formula	system	functional	remark	result
amorphous InGaZnO4	O atom (bonded to 1 In, 1 Ga and 2 Zn; 2.97 Å from the defect) at an O vacancy holding one H (charge +1; as H on metal; the missing O was bonded to 1 In and 2 Zn; nearest metals Zn at 2.0 Å, In at 2.1 Å, Zn at 2.3 Å, Ga at 2.8 Å and Ga at 3.0 Å)	r²SCAN	such values missed their lab check; a learned potential made the glass	oxygen-17 quadrupolar coupling C_Q 3.51 MHz; EFG tensor asymmetry 0.38
α-cristobalite SiO2(101) with 4.9 single silanols per nm²	reaction O-H* + SiMe3Cl → O-SiMe2Cl* + CH4 (first ligand exchange), 1.63 nm² cell	r2SCAN+rVV10	-	zero-point correction to E$_{ads}$ before reaction 0.03 eV